First-principles data

At the PBEsol ΔSCF on r²SCAN+rVV10 geometries level, a surface Si atom (bonded to H and 2 Si, and to O of the adsorbate; 0.1 Å above the adsorbate-free surface's top heavy atom) beside reacted MoOCl4 (split into Cl4Mo (on H) and O (on Si)) on H-covered Si(100)-p(2×1) with all dimers doubly occupied (one H per dimer Si) (surface coverage 0.85 nm⁻²) (remark: its lab check passed, but had no case like this; other products may be lower) shows an EB(Si 2p3/2) (adsorbate-free surface E_vac = 0, calibrated to one experimental line) of 105.01 eV and a ΔBE(Si 2p3/2) vs. the substrate peak of 1.02 eV.

At the r²SCAN ΔSCF on r²SCAN+rVV10 geometries level, a surface Si atom (bonded to Si and 4 Ti, and to Zr of the adsorbate; level with the adsorbate-free surface's top heavy atom; one of 2 alike) beside reacted ZrCp(NMe2)3 (split into C9H17N2Zr (on Si and Ti) and C2H6N (on Ti)) on bare, unpassivated (001) surface of the C54 polymorph of TiSi2 (surface coverage 0.64 nm⁻²) (remark: its lab check passed, but had no case like this; the thin slab distorts; the surface is metastable, as it has a lower form; other products may be lower) shows a BE(Si 2p3/2) relative to the Fermi edge with single-line experimental calibration of 98.98 eV, a ΔBE(Si 2p3/2) vs. the substrate peak of 0.01 eV, a Si 2p3/2 core-level shift excluding final-state screening, relative to the same line of the substrate of 0.12 eV and a final-state component of the Si 2p3/2 CLS (referenced to the substrate line) of -0.11 eV.

According to r²SCAN ΔSCF on r²SCAN+rVV10 geometries, a surface Si atom (bonded to 3 N, and to Co of the adsorbate; 0.2 Å below the adsorbate-free surface's top heavy atom) beside intact adsorbed dicobalt hexacarbonyl tert-butylacetylene on bare β-Si3N4(0001) (coverage 0.67 per nm²) (remark: its lab check passed, but had no case like this; the surface is metastable, as it has a lower form; partly dissociated, with a bond stretched by over 18%; at best metastable, as a reacted form is lower; a bond of the surface opens) has an EB(Si 2p3/2) (adsorbate-free surface E_vac = 0, calibrated to one experimental line) of 106.39 eV, a ΔBE(Si 2p3/2) vs. the substrate peak of -0.42 eV, a Si 2p3/2 core-level shift excluding final-state screening, relative to the same line of the substrate of 0.19 eV and a final-state component of the Si 2p3/2 CLS (referenced to the substrate line) of -0.61 eV.

According to PBEsol ΔSCF on r²SCAN+rVV10 geometries, a Si atom (in Cl4Si2; bonded to 3 Cl and Si) of reacted Si2Cl6 (split into Cl4Si2 (on O) and 2 × Cl (on Hf)) on hydroxyl-covered m-HfO2(-111) with terminal OH at 2.3/nm², bridging OH at 2.3/nm² and H2O at 2.3/nm² (surface coverage 0.76 nm⁻²) (remark: its lab check passed, but had no case like this; other products may be lower) has an EB(Si 2p3/2) (adsorbate-free surface E_vac = 0, calibrated to one experimental line) of 107.26 eV.

At the r²SCAN ΔSCF on r²SCAN+rVV10 geometries level, a surface Si atom (bonded to 2 O and C, and to N of the adsorbate; 1.5 Å below the adsorbate-free surface's top heavy atom) beside adsorbed atomic N on amorphous SiO2 with 4.1 Si-CH3 per nm² (coverage 0.69 per nm²) (remark: its lab check passed, but had no case like this; one small patch, and a learned potential made the glass; at best metastable, as a reacted form is lower; a bond of the surface opens) shows an EB(Si 2p3/2) (adsorbate-free surface E_vac = 0, calibrated to one experimental line) of 106.97 eV, a ΔBE(Si 2p3/2) vs. the substrate peak of -1.12 eV, a Si 2p3/2 core-level shift excluding final-state screening, relative to the same line of the substrate of -0.89 eV and a final-state component of the Si 2p3/2 CLS (referenced to the substrate line) of -0.23 eV.